Relaxed structures from a DFT study of a Ga dangling bond (backed by three N) near the interface of HfO2 on GaN(0001)

They can include metastable forms and reference structures, such as a clean host or a free molecule. Learned potentials proposed many of the starting structures, and made any amorphous part.

A reaction's end (Ga75H4Hf36N75O73), relaxed in HSE06:
263
Lattice="11.4785 0 0 -0.4415 11.47 0 0.3635 -0.1144 23.3649" pbc="T T T"
N 6.722 0.43 0.069
N 8.956 2.613 0.089
N 5.774 3.401 0.08
N 2.571 3.991 0.12
N 4.891 6.405 0.125
N 10.256 7.88 0.088
N 1.003 10.26 0.112
N 0.581 1.605 0.184
N 10.977 4.732 0.156
N 1.839 7.036 0.158
N 7.007 8.646 0.206
N 4.169 9.356 0.211
N 8.01 5.646 0.272
N 9.336 10.937 0.323
N 3.671 0.99 0.37
Ga 4.373 4.587 0.733
Ga 0.553 8.438 0.715
Ga 8.827 9.087 0.728
Ga 8.487 0.855 0.788
Ga 10.737 2.921 0.832
Ga 7.547 3.797 0.786
Ga 1.258 5.269 0.814
Ga 9.835 6.119 0.831
Ga 5.843 10.086 0.85
Ga 2.803 10.607 0.778
Ga 5.396 1.642 0.865
Ga 2.25 2.212 0.912
Ga 3.559 7.624 0.907
Ga 6.635 6.869 0.954
Ga -0.331 11.403 0.984
N 4.44 4.585 2.727
N 0.508 8.402 2.712
N 8.88 9.143 2.723
N 8.465 0.769 2.75
N 5.378 1.549 2.798
N 2.266 2.266 2.841
N 10.675 3.009 2.796
N 7.571 3.822 2.756
N 1.351 5.326 2.772
N 9.773 6.11 2.782
N 3.573 7.631 2.827
N 5.823 9.984 2.798
N 2.726 10.675 2.764
N 6.661 6.865 2.853
N -0.377 11.423 2.88
Ga 6.709 0.282 3.434
Ga 3.609 0.987 3.415
Ga 8.897 2.54 3.418
Ga 5.793 3.342 3.401
Ga 2.691 4.068 3.414
Ga 11.077 4.809 3.423
Ga 8.016 5.595 3.436
Ga 4.884 6.344 3.439
Ga 1.79 7.114 3.411
Ga 10.218 7.903 3.393
Ga 7.13 8.675 3.42
Ga 4.054 9.428 3.417
Ga 0.976 10.148 3.435
Ga 9.307 10.919 3.418
Ga 0.499 1.753 3.474
N 6.695 0.244 5.373
N 3.595 0.993 5.364
N 0.487 1.763 5.41
N 8.89 2.528 5.379
N 5.796 3.313 5.354
N 2.695 4.069 5.37
N 11.079 4.822 5.384
N 8.003 5.597 5.383
N 4.9 6.36 5.381
N 1.801 7.118 5.372
N 10.203 7.892 5.359
N 7.123 8.655 5.371
N 4.038 9.411 5.369
N 0.943 10.164 5.386
N 9.314 10.93 5.37
Ga 8.454 0.738 6.031
Ga 5.366 1.513 5.98
Ga 2.265 2.271 5.989
Ga 10.647 3.044 6.044
Ga 7.567 3.808 6.003
Ga 4.466 4.577 5.996
Ga 1.364 5.337 6.016
Ga 9.768 6.114 6.024
Ga 6.671 6.878 6.016
Ga 3.57 7.635 6.009
Ga 0.477 8.387 6.031
Ga 8.881 9.155 6.043
Ga 5.801 9.926 6.012
Ga 2.711 10.678 6.007
Ga 11.08 11.438 6.013
N 5.37 1.493 7.92
N 2.261 2.27 7.932
N 4.472 4.572 7.936
N 11.514 -0.019 7.962
N 8.45 0.72 7.982
N 10.652 3.046 8.017
N 7.572 3.797 7.954
N 1.361 5.335 7.981
N 9.757 6.108 7.982
N 6.662 6.877 7.97
N 3.56 7.632 7.971
N 0.46 8.386 7.985
N 8.871 9.158 7.992
N 5.786 9.917 7.954
N 2.7 10.676 7.953
Ga 3.601 1.001 8.537
Ga 5.793 3.276 8.533
Ga 2.71 4.05 8.545
Ga 6.677 0.211 8.606
Ga 0.512 1.746 8.604
Ga 8.873 2.498 8.599
Ga 11.071 4.851 8.644
Ga 7.984 5.598 8.588
Ga 4.893 6.359 8.591
Ga 1.793 7.127 8.608
Ga 4.035 9.415 8.608
Ga 0.919 10.182 8.573
Ga 10.161 7.89 8.692
Ga 7.109 8.67 8.669
Ga 9.332 10.917 8.69
N 3.619 1.009 10.461
N 5.796 3.255 10.458
N 2.742 4.036 10.483
N 7.951 5.585 10.539
N 0.912 10.196 10.509
N 6.675 0.194 10.56
N 0.551 1.763 10.582
N 8.866 2.481 10.576
N 4.852 6.346 10.556
N 1.773 7.117 10.592
N 10.158 7.871 10.636
N 7.052 8.675 10.596
N 4.006 9.424 10.569
N 9.358 10.944 10.638
N 11.08 4.847 10.652
Ga 5.375 1.493 11.147
Ga 2.349 2.268 11.12
Ga 10.652 3.022 11.068
Ga 7.527 3.786 11.055
Ga 4.506 4.526 11.105
Ga 1.44 5.279 11.118
Ga 6.643 6.905 11.124
Ga 0.421 8.447 11.119
Ga 2.678 10.719 11.077
Ga 8.425 0.648 11.191
Ga 3.541 7.651 11.153
Ga 11.542 -0.03 11.258
Ga 9.674 6.129 11.297
Ga 5.758 9.928 11.315
Ga 8.813 9.15 11.712
O 5.327 1.313 12.949
O 10.584 2.798 12.931
O 7.493 3.679 12.935
O 4.79 4.234 12.936
O 2.03 5.261 12.94
O 2.492 11.031 12.867
O 2.495 2.396 13.028
O 6.376 6.898 12.984
O 0.638 8.628 13
O 0.332 0.086 13.14
O 8.262 0.641 13.145
O 9.232 6.142 13.089
O 3.375 7.833 13.059
O 5.574 9.91 13.221
Hf 8.813 2.491 13.891
Hf 1.506 7.033 13.885
H 7.733 8.802 13.921
Hf 0.685 1.933 13.981
Hf 3.899 0.849 14.143
Hf 6.417 5.111 14.071
Hf 5.068 8.03 14.128
Hf 3.319 4.339 14.31
Hf 1.217 10.201 14.319
O 4.681 6.02 14.614
O 11.435 5.979 14.699
O 7.159 8.907 14.744
Hf 6.92 11.166 14.737
Hf 9.429 6.145 15.012
O 8.967 4.078 15.091
O 1.853 0.819 15.17
O 1.475 3.411 15.207
O 3.064 10.472 15.173
O 10.467 1.841 15.38
O 2.411 5.903 15.417
O 5.54 0.451 15.533
O 7.758 1.688 15.538
O 3.967 2.552 15.454
O 1.481 8.271 15.47
O 7.438 6.299 15.574
O 6.047 4.096 15.775
O -0.13 10.141 15.811
O 8.598 10.742 15.907
O 4.339 8.391 16.05
O 9.721 7.921 16.238
Hf 0.707 4.947 16.34
Hf 10.782 0.189 16.676
Hf 5.991 2.251 16.687
Hf 7.922 8.832 16.675
Hf 4.196 10.428 16.813
Hf 9.381 3.12 16.926
O 9.994 5.251 16.87
O 6.277 10.137 16.883
Hf 2.533 2.225 17.038
Hf 3.021 7.128 16.963
Hf 0.044 8.573 17.181
O 4.678 5.862 17.306
O 2.449 4.339 17.363
Hf 6.695 5.453 17.412
O 0.769 6.595 17.497
O 0.873 1.214 17.584
O 7.542 3.438 17.591
O 11.394 3.612 17.641
O 3.545 0.51 17.724
O 2.096 8.894 17.842
O 6.934 7.518 17.891
O 9.836 1.423 18.052
O 4.443 2.817 18.107
O 10.664 10.191 18.194
O 6.103 0.835 18.271
O 8.207 9.583 18.631
Hf 3.836 4.743 18.805
O 8.419 5.804 18.822
O 4.495 9.749 18.756
Hf 10.386 5.61 18.867
O 3.095 6.72 19.04
O 10.501 7.634 19.112
Hf 6.388 10.548 19.106
Hf 11.542 2.266 19.215
O 5.876 4.844 19.248
O 2.148 2.752 19.349
Hf 4.325 1.143 19.619
O 10.065 3.713 19.651
Hf 7.9 7.58 19.733
Hf 2.903 8.891 19.691
Hf 9.678 10.481 19.936
O 11.429 0.562 20.332
O 2.404 10.687 20.348
O 8.365 0.145 20.396
O 6.458 8.924 20.436
O 5.737 0.03 20.675
O 5.568 2.477 20.681
O 1.391 5.128 20.799
O 1.399 7.889 20.847
O 3.927 4.696 20.96
O 9.07 8.735 20.957
O 10.072 5.899 21.065
O 4.032 7.904 21.114
Hf 6.164 4.388 21.157
O 6.893 6.456 21.187
O 11.192 9.852 21.222
O 2.968 1.466 21.32
O 11.676 2.866 21.295
O 7.935 3.384 21.275
Hf 10.876 7.823 21.282
Hf 7.111 1.308 21.471
Hf 2.145 3.341 21.451
Hf 2.668 6.439 21.476
Hf 1.487 -0.09 21.607
Hf 9.995 3.924 21.689
Hf 5.792 8.035 22.079
H 8.267 5.772 22.649
H 3.973 0.981 22.719
H 9.803 10.826 22.679
